Computed values

With r²SCAN, we obtain for monoclinic TmNbO4 a max. phonon frequency of 847 cm⁻¹, a highest longitudinal-optic mode frequency at the Brillouin zone centre of 846 cm⁻¹, a ⟨ωph⟩ of 367 cm⁻¹, a Debye temperature ΘD based on the mean phonon frequency ⟨ω⟩ of 704 K, a largest gap in the phonon spectrum of 26 cm⁻¹ and an energy of zero-point lattice vibrations of 68.2 meV per atom.
Calculations on Y3In3HfSe8 [R-3m] with r2SCAN+rVV10 yield a max. phonon frequency of 230 cm⁻¹, a highest longitudinal-optic mode frequency at the Brillouin zone centre of 230 cm⁻¹, a ⟨ωph⟩ of 117 cm⁻¹, a Debye temperature ΘD based on the mean phonon frequency ⟨ω⟩ of 225 K, a largest gap in the phonon spectrum of 0 cm⁻¹ and an energy of zero-point lattice vibrations of 21.8 meV per atom.
Calculations on beta-Ta2N with r²SCAN yield a max. phonon frequency of 631 cm⁻¹, a ⟨ωph⟩ of 296 cm⁻¹, a Debye temperature ΘD based on the mean phonon frequency ⟨ω⟩ of 567 K, a largest gap in the phonon spectrum of 289 cm⁻¹, an energy of zero-point lattice vibrations of 55.0 meV per atom and a specific heat at constant volume at 298 K of 0.162 kJ/(kg K). In experiments on Ta2N (phase not stated), the Debye temperature is 231 K.
With r²SCAN, we obtain for ZnAlBS4 [I-4] a max. phonon frequency of 682 cm⁻¹, a highest longitudinal-optic mode frequency at the Brillouin zone centre of 681 cm⁻¹, a ⟨ωph⟩ of 317 cm⁻¹, a Debye temperature ΘD based on the mean phonon frequency ⟨ω⟩ of 608 K, a largest gap in the phonon spectrum of 107 cm⁻¹ and an energy of zero-point lattice vibrations of 58.9 meV per atom.